AgCuAl₆ (Fm3̄m), substitutional manganese impurity at the copper site, 1 out of 4 / WC / density of states within about 0.4 eV of the Fermi level: 0.395 states/eV per atom / net spin moment of the cell: 2.776 μB / largest spin moment on one atom: 2.920 μB
Ag6SnSb (P4/mmm) / LDA (remark: doubtful) / density of states within about 0.4 eV of the Fermi level: 0.278 states/eV per atom
Nb2Mo2S3Se5 (Cm), As substituting for Se (site 1 of 5), 1 in 15 / HSE06+D3(BJ) / density of states within about 0.4 eV of the Fermi level: 0.284 states/eV per atom
Sr3Cu2Zn2As4 (P-3m1), neutral As vacancy (4-fold site), 33-atom cell / r2SCAN / density of states within about 0.4 eV of the Fermi level: 0.157 states/eV per atom
Ca₃Ru₄Ge₄ (I4̄3m), substitutional gallium impurity at the germanium site, 1 out of 12 / r2SCAN+SOC / density of states within about 0.4 eV of the Fermi level: 0.507 states/eV per atom
La6Sb2AsBr6 (P-31m) / r2SCAN+D3(BJ) / density of states within about 0.4 eV of the Fermi level: 0.387 states/eV per atom / energy of mixing from La2SbBr2 and La2AsBr2 in the P-3m1 structure: 6.975 meV/atom
FeIrPt₆ (C2/m), substitutional cobalt impurity at the iron site, 1 out of 4 / HSE06 / density of states within about 0.4 eV of the Fermi level: 0.510 states/eV per atom / spin polarisation near the Fermi level: -0.45 % / net spin moment of the cell: 19.18 μB / largest spin moment on one atom: 3.807 μB
Ta₂Fe₃Sn (P6₃/mmc) / r2SCAN+rVV10 / density of states within about 0.4 eV of the Fermi level: 0.768 states/eV per atom / spin polarisation near the Fermi level: 42.05 % / largest spin moment on one atom: 2.381 μB
Be₃Nb (R3̄m), neutral beryllium vacancy (site 3 of 3), 48-site supercell / HSE06 / density of states within about 0.4 eV of the Fermi level: 0.253 states/eV per atom
IrCuAl₂ (Fm3̄m), neutral copper-on-aluminum antisite defect, 32-site supercell / r2SCAN / density of states within about 0.4 eV of the Fermi level: 0.344 states/eV per atom
Ti3NbC2N2 (Cmmm), neutral Ti vacancy (next to 2 C and 4 N), 32-atom cell / LDA / density of states within about 0.4 eV of the Fermi level: 0.302 states/eV per atom
pentaniobium trisilicide (Nb₅Si₃) (P6₃/mcm), substitutional platinum impurity at the silicon site, Pt doping level: 8.33% / PBEsol / density of states within about 0.4 eV of the Fermi level: 0.694 states/eV per atom
Ta₄CrMo₅C₄N₆ (Cm), pair in the middle configuration / PBEsol / density of states within about 0.4 eV of the Fermi level: 0.260 states/eV per atom / spin polarisation near the Fermi level: 9.10 % / net spin moment of the cell: 0.458 μB / largest spin moment on one atom: 0.521 μB
NbAsSe₅, substitutional titanium impurity at the niobium site in a sheet, 1 out of 4 / PBEsol / density of states within about 0.4 eV of the Fermi level: 0.339 states/eV per atom
Pt₅PdGe₂Si (Cm), neutral platinum-on-germanium antisite defect, 27-site supercell / N12 / density of states within about 0.4 eV of the Fermi level: 0.408 states/eV per atom
C54 titanium disilicide, substitutional silver impurity at the titanium site, 1 out of 12 / r2SCAN-L / density of states within about 0.4 eV of the Fermi level: 0.365 states/eV per atom